Calculated properties

Ge dangling bond backed by two Si and one Ge near the interface of SiO2 on relaxed Si0.75Ge0.25(001), 1.4 Å into the Si0.75Ge0.25 from interface 1, total charge 0, reaction: Ge• + H2O → Ge-OH + H; r²SCAN (remark: one path at one site in one model; the released atom ends up bonded, not free; not checked against measurements); initial-state energy on the reaction path, measured from the bare neutral dangling bond and isolated H2O: 0.08 eV
C dangling bond on a C adatom above a subsurface second-layer C, back-bonded to three Si, near the interface of SiO2 with the polar (0001) and (000-1) faces of 4H-SiC, 0.5 Å into the amorphous SiO2 from interface 1, the Si face, (0001), of 4H-SiC against SiO2, total charge 0, reaction: among the atoms of C• + H2O, a step that breaks Si-C and O-H and forms C-H; RPBE (remark: one path at one site in one model; the start is hardly a minimum; not checked against measurements); initial-state energy on the reaction path, measured from the bare neutral dangling bond and isolated H2O: 0.70 eV
threefold-coordinated Si atom with one dangling bond and three Si neighbours, near the interface between HfSiO4 and Si(001), 0.5 Å into the Si from interface 2, the lower (001) face of Si against HfSiO4, total charge 0, reaction: Si• + H2O → Si-OH + H; r²SCAN (remark: one path at one site in one model; the released atom ends up bonded, not free; an end point may not be fully relaxed; the path dips below its start; not checked against measurements); initial-state energy on the reaction path, measured from the bare neutral dangling bond and isolated H2O: -0.22 eV